Simulation summary

PET-MAD-S 1.6 (machine-learned potential) predicts that ZrSiC2 (space group P3m1) has a C44 of 40.82 GPa, a Poisson's ratio νH in the Hill approximation of 0.307, a longitudinal wave velocity of the polycrystalline aggregate of 7.632 km s⁻¹, a polycrystalline transverse sound velocity of 4.031 km s⁻¹ and a θD from elastic constants of 565.0 K. optB88-vdW predicts that the titanium lead carbide Ti2PbC (space group No. 194) ((0001) biaxial strain, ε = -0.75%) has a density of states within about 0.2 eV of the Fermi energy of 0.530 states/eV per atom.